Calculated properties

According to DFT (PBEsol), Sn$_2$Pb$_3$Se$_3$Te$_2$ (R$\bar{3}$m) has an energy of formation of -0.4 eV per atom.

According to r2SCAN+D3(BJ), HfPtS$_4$ (C2/m) has an energy of formation of -1.1 eV per atom.

According to RPA@r2SCAN, carbon diselenide (Cmce) has an energy of formation of 0.6 eV per atom.

According to PET-MAD-S 1.6 (machine-learned potential), monoclinic KRb₅Cu₂Br₄ (No. 12) has an energy of formation of -1.2 eV per atom.

At the DFT (PBEsol) level, Zr$_4$B$_3$C (Pm$\bar{3}$m) shows an energy of formation of -0.5 eV per atom.

According to DFT (r2SCAN), YScPt2 (P4/mmm) has an energy of formation of -1.3 eV per atom.

At the DFT (PBEsol) level, Co3PtNi2 (I41/amd) shows an energy of formation of 0.0 eV per atom.

According to r2SCAN+D3(BJ), HfZr$_5$S$_6$ (P$\bar{6}$2m) has an energy of formation of -1.6 eV per atom.